Compound	Case	Functional	Remark	Average ionization potential of the two surfaces [eV]	Electron affinity E_vac − E_C (avg. of both sides) [eV]	Calculated band gap (counting any surface states) [eV]
isolated slab with 6 metal-atom layers built from bulk P21/c HfO₂ in the (001) orientation	double-sided HCl adsorption, 1 per side per 26 Å² cell	HSE06 on r²SCAN+rVV10 geometries	not checked against measurements; sensitive to the arrangement of H; the k-mesh can miss a band edge	8.21	2.87	5.34